InGaZnO4:Zr (R3m, 11.1% substitution on the Ga site, [Zr] = 1.4×10²¹ cm⁻³), crystalline, Ga and Zn in distinct layers, ordered neutral dopants, lattice constants fixed at pristine r2SCAN values, SOC neglected; r2SCAN meta-GGA (remark: not checked against measurements); height of the Fermi level above the conduction band bottom in the undoped crystal with the same free-electron density and a uniform neutralising background: 1.344 eV
S-doped InAs (F-43m, 6.6×10²⁰ cm⁻³, 3.7% of As sites substituted), without spin-orbit coupling, r2SCAN+rVV10 cell size and shape kept as before doping, periodically spaced neutral dopants; LAK on r²SCAN geometries (remark: not checked against measurements); penetration of the Fermi level into the rigid conduction band of the undoped host filled with as many electrons: 1.214 eV; N(E_F) of the undoped host with rigid bands filled to the same electron concentration: 3.6e+21 per eV per cm³
InGaZnO4:Hf (R3m, 11.1% substitution on the In site, [Hf] = 1.4×10²¹ cm⁻³), Ga/Zn layer-ordered crystal, periodic neutral dopants on C_s sites, pristine r2SCAN cell, no SOC; HSE06 on r²SCAN geometries (remark: not checked against measurements; another form is close in energy, and other methods may prefer it); height of the Fermi level above the conduction band bottom in the undoped crystal with the same free-electron density and a uniform neutralising background: 1.374 eV
heavily antimony-doped SiGe (F-43m, 1.5×10²¹ dopant atoms/cm³ on 6.25% of the germanium sites), ordered alloy, neutral dopants in a periodic supercell, undoped r2SCAN lattice parameters, without SOC; TASK on r²SCAN geometries (remark: not checked against measurements); penetration of the Fermi level into the rigid conduction band of the undoped host filled with as many electrons: 0.369 eV; N(E_F) of the undoped host with rigid bands filled to the same electron concentration: 6.4e+21 per eV per cm³
F-doped InGaZnO4 (R3m, 1.56% of O sites, 7.7×10²⁰ cm⁻³), crystal with Ga and Zn in separate layers, periodic array of neutral dopants, site beside 1 Ga and 3 Zn, at the undoped r2SCAN lattice, site symmetry 3m, no spin-orbit coupling; r2SCAN meta-GGA (remark: not checked against measurements; another form is close in energy, and other methods may prefer it); height of the Fermi level above the conduction band bottom in the undoped crystal with the same free-electron density and a uniform neutralising background: 1.003 eV
Si-doped ZnO (P63mc, 2.08% of Zn sites substituted, 8.8×10²⁰ cm⁻³), periodic neutral impurities, r2SCAN lattice of the undoped host, spin-orbit coupling neglected; HSE06 on r²SCAN geometries (remark: not checked against measurements); height of the Fermi level above the conduction band bottom in the undoped crystal with the same free-electron density and a uniform neutralising background: 1.507 eV
Ge (Fd-3m) with Sb on 1.85% of the Ge sites (8.1×10²⁰ cm⁻³), periodic array of neutral dopants, at the undoped r2SCAN lattice, no spin-orbit coupling, conduction band edge taken at L; r2SCAN meta-GGA (remark: not checked against measurements; the sampled k-points may miss some valleys); height of the Fermi level above the conduction band bottom in the undoped crystal with the same free-electron density and a uniform neutralising background: 0.432 eV
4H polytype of SiC (P6₃mc) in which phosphorus occupies 1.56% of the silicon sites (7.6×10²⁰ dopants per cm³), ordered neutral k-site dopants, 4 C neighbors, undoped-host lattice (r2SCAN), site sym. 3m, w/o SOC; LAK on r²SCAN geometries (remark: not checked against measurements; another form is close in energy, and other methods may prefer it); height of the Fermi level above the conduction band bottom in the undoped crystal with the same free-electron density and a uniform neutralising background: 0.285 eV
P63mc ZnO containing 2.6×10²¹ cm⁻³ of La_Zn substitutional defects (6.25% of Zn sites), periodic neutral impurities, r2SCAN lattice of the undoped host, spin-orbit coupling neglected; LAK on r²SCAN geometries (remark: not checked against measurements; the Fermi level is uncertain); Fermi energy measured from the bottom of the conduction band: 1.651 eV
P42/mnm SnO2 containing 8.6×10²⁰ Ta atoms/cm³ in place of 3.12% of the Sn atoms, periodic neutral impurities, r2SCAN lattice of the undoped host, spin-orbit coupling neglected; LAK on r²SCAN geometries (remark: not checked against measurements); penetration of the Fermi level into the rigid conduction band of the undoped host filled with as many electrons: 1.074 eV; N(E_F) of the undoped host with rigid bands filled to the same electron concentration: 1.5e+21 per eV per cm³
Sn-doped GaN (P63mc, 2.08% of Ga sites substituted, 9.2×10²⁰ cm⁻³), periodic neutral impurities, r2SCAN lattice of the undoped host, spin-orbit coupling neglected; TASK on r²SCAN geometries (remark: not checked against measurements); Fermi energy measured from the bottom of the conduction band: 1.056 eV
bulk Si (Fd-3m) containing As_Si defects at a site fraction of 0.781% (3.9×10²⁰ cm⁻³), periodic neutral impurities, r2SCAN lattice of the undoped host, spin-orbit coupling neglected; HSE06 on r²SCAN geometries (remark: not checked against measurements); penetration of the Fermi level into the rigid conduction band of the undoped host filled with as many electrons: 0.166 eV; N(E_F) of the undoped host with rigid bands filled to the same electron concentration: 4.3e+21 per eV per cm³
InGaZnO4:F (R3m, 2.78% substitution on the O site, [F] = 1.4×10²¹ cm⁻³), crystal with Ga and Zn in separate layers, periodic array of neutral dopants, site beside 1 Ga and 3 Zn, at the undoped r2SCAN lattice, site symmetry m, no spin-orbit coupling; LAK on r²SCAN geometries (remark: not checked against measurements; another form is close in energy, and other methods may prefer it); Fermi energy measured from the bottom of the conduction band: 1.301 eV
SnO2 (P42/mnm) heavily doped with Sb to 1.1×10²¹ cm⁻³ (4.17% substitution of Sn), periodic neutral impurities, r2SCAN lattice of the undoped host, spin-orbit coupling neglected; TASK on r²SCAN geometries (remark: not checked against measurements); height of the Fermi level above the conduction band bottom in the undoped crystal with the same free-electron density and a uniform neutralising background: 1.215 eV
In-site-doped In2O3 (Ia-3) with [Sn]/([Sn] + [In]) = 1.56% (4.8×10²⁰ cm⁻³), neutral dopant in a periodic supercell, site coordinated by 6 O, undoped r2SCAN lattice parameters, site symmetry -3, without SOC; TASK on r²SCAN geometries (remark: not checked against measurements; another form is close in energy, and other methods may prefer it); penetration of the Fermi level into the rigid conduction band of the undoped host filled with as many electrons: 0.758 eV; N(E_F) of the undoped host with rigid bands filled to the same electron concentration: 1.1e+21 per eV per cm³
In2O3 (Ia-3) with Sb on 3.12% of the In sites (9.5×10²⁰ cm⁻³), periodic array of neutral dopants, site beside 6 O, at the undoped r2SCAN lattice, site symmetry -3, no spin-orbit coupling; LAK on r²SCAN geometries (remark: not checked against measurements; another form is close in energy, and other methods may prefer it); penetration of the Fermi level into the rigid conduction band of the undoped host filled with as many electrons: 1.654 eV; N(E_F) of the undoped host with rigid bands filled to the same electron concentration: 2.4e+21 per eV per cm³
P63mc ZnO containing 2.6×10²¹ cm⁻³ of I_O substitutional defects (6.25% of O sites), periodic neutral impurities, r2SCAN lattice of the undoped host, spin-orbit coupling neglected; LAK on r²SCAN geometries (remark: not checked against measurements); penetration of the Fermi level into the rigid conduction band of the undoped host filled with as many electrons: 1.737 eV; N(E_F) of the undoped host with rigid bands filled to the same electron concentration: 3.3e+21 per eV per cm³
P63mc ZnO containing 1.2×10²¹ cm⁻³ of Nb_Zn substitutional defects (2.78% of Zn sites), periodic array of neutral dopants, at the undoped r2SCAN lattice, site symmetry m, no spin-orbit coupling; r2SCAN meta-GGA (remark: not checked against measurements; another form is close in energy, and other methods may prefer it; dopant states pin the Fermi level, so the carrier count is an estimate); Fermi energy measured from the bottom of the conduction band: 1.330 eV
Te-doped InAs (F-43m, 5.6×10²⁰ cm⁻³, 3.12% of As sites substituted), without spin-orbit coupling, r2SCAN+rVV10 cell size and shape kept as before doping, periodically spaced neutral dopants; r2SCAN meta-GGA (remark: not checked against measurements; the sampled k-points may miss some valleys); Fermi energy measured from the bottom of the conduction band: 1.293 eV
InGaZnO4 (R3m) with Hf on 6.25% of the In sites (7.7×10²⁰ cm⁻³), crystal with Ga and Zn in separate layers, periodic array of neutral dopants, at the undoped r2SCAN lattice, site symmetry 3m, no spin-orbit coupling; LAK on r²SCAN geometries (remark: not checked against measurements; another form is close in energy, and other methods may prefer it); Fermi energy measured from the bottom of the conduction band: 0.950 eV
GaAs (F-43m) with Te on 1.56% of the As sites (3.4×10²⁰ cm⁻³), periodic array of neutral dopants, at the undoped r2SCAN lattice, no spin-orbit coupling; r2SCAN meta-GGA (remark: not checked against measurements; the sampled k-points may miss some valleys); height of the Fermi level above the conduction band bottom in the undoped crystal with the same free-electron density and a uniform neutralising background: 0.623 eV
P63mc GaN containing 1.2×10²¹ cm⁻³ of Ge_Ga substitutional defects (2.78% of Ga sites), periodic neutral impurities, r2SCAN lattice of the undoped host, spin-orbit coupling neglected; r2SCAN meta-GGA (remark: not checked against measurements); penetration of the Fermi level into the rigid conduction band of the undoped host filled with as many electrons: 1.338 eV; N(E_F) of the undoped host with rigid bands filled to the same electron concentration: 2e+21 per eV per cm³
Ge (Fd-3m) with Bi on 0.463% of the Ge sites (2.0×10²⁰ cm⁻³), periodic array of neutral dopants, at the undoped r2SCAN lattice, no spin-orbit coupling, conduction band edge taken at L; LAK on r²SCAN geometries (remark: not checked against measurements; the sampled k-points may miss some valleys); height of the Fermi level above the conduction band bottom in the undoped crystal with the same free-electron density and a uniform neutralising background: 0.194 eV
ZnO (P63mc) with Hf on 2.08% of the Zn sites (8.8×10²⁰ cm⁻³), periodic array of neutral dopants, at the undoped r2SCAN lattice, no spin-orbit coupling; TASK on r²SCAN geometries (remark: not checked against measurements); height of the Fermi level above the conduction band bottom in the undoped crystal with the same free-electron density and a uniform neutralising background: 1.419 eV
β-Ga2O3 (space group C2/m) doped with 9.5×10²⁰ cm⁻³ Sn substituting for 2.5% of the Ga, r2SCAN cell dimensions of the dopant-free crystal, periodic neutral dopants on 6-coordinate sites with O ligands, spin-orbit effects excluded; TASK on r²SCAN geometries (remark: not checked against measurements); penetration of the Fermi level into the rigid conduction band of the undoped host filled with as many electrons: 0.971 eV; N(E_F) of the undoped host with rigid bands filled to the same electron concentration: 1.8e+21 per eV per cm³
β-Ga2O3 (space group C2/m) doped with 6.3×10²⁰ cm⁻³ Zr substituting for 1.67% of the Ga, r2SCAN cell dimensions of the dopant-free crystal, periodic neutral dopants on 6-coordinate sites with O ligands, spin-orbit effects excluded; r2SCAN meta-GGA (remark: not checked against measurements); height of the Fermi level above the conduction band bottom in the undoped crystal with the same free-electron density and a uniform neutralising background: 0.840 eV
β-Ga2O3 (C2/m) with Hf on 2.5% of the Ga sites (9.5×10²⁰ cm⁻³), periodic array of neutral dopants, site beside 6 O, at the undoped r2SCAN lattice, no spin-orbit coupling; TASK on r²SCAN geometries (remark: not checked against measurements); Fermi energy measured from the bottom of the conduction band: 0.954 eV
tellurium-doped 3C-SiC (F-43m) with [Te_C] = 7.6×10²⁰ cm⁻³ (1.56% of that sublattice), periodic neutral impurities, r2SCAN lattice of the undoped host, spin-orbit coupling neglected; TASK on r²SCAN geometries (remark: not checked against measurements; the Fermi level is uncertain); Fermi energy measured from the bottom of the conduction band: 0.529 eV
P63mc ZnO containing 2.6×10²¹ cm⁻³ of H_O substitutional defects (6.25% of O sites), without spin-orbit coupling, r2SCAN cell size and shape kept as before doping, periodically spaced neutral dopants, local point group 3m; HSE06 on r²SCAN geometries (remark: not checked against measurements; another form is close in energy, and other methods may prefer it); height of the Fermi level above the conduction band bottom in the undoped crystal with the same free-electron density and a uniform neutralising background: 1.854 eV
InGaZnO4:Ge (R3m, 25% substitution on the In site, [Ge] = 3.1×10²¹ cm⁻³), crystalline, Ga and Zn in distinct layers, ordered neutral dopants, lattice constants fixed at pristine r2SCAN values, SOC neglected; r2SCAN meta-GGA (remark: not checked against measurements); penetration of the Fermi level into the rigid conduction band of the undoped host filled with as many electrons: 1.979 eV; N(E_F) of the undoped host with rigid bands filled to the same electron concentration: 3.4e+21 per eV per cm³
β-Ga2O3 (C2/m) with W on 1.67% of the Ga sites (6.3×10²⁰ cm⁻³), periodic array of neutral dopants, site beside 6 O, at the undoped r2SCAN lattice, site symmetry m, no spin-orbit coupling; LAK on r²SCAN geometries (remark: not checked against measurements; dopant states pin the Fermi level, so the carrier count is an estimate); penetration of the Fermi level into the rigid conduction band of the undoped host filled with as many electrons: 0.231 eV; N(E_F) of the undoped host with rigid bands filled to the same electron concentration: 5.2e+20 per eV per cm³
In-site-doped In2O3 (Ia-3) with [Si]/([Si] + [In]) = 3.12% (9.5×10²⁰ cm⁻³), neutral dopant in a periodic supercell, site coordinated by 6 O, undoped r2SCAN lattice parameters, site symmetry -3, without SOC; r2SCAN meta-GGA (remark: not checked against measurements; another form is close in energy, and other methods may prefer it); penetration of the Fermi level into the rigid conduction band of the undoped host filled with as many electrons: 1.207 eV; N(E_F) of the undoped host with rigid bands filled to the same electron concentration: 1.6e+21 per eV per cm³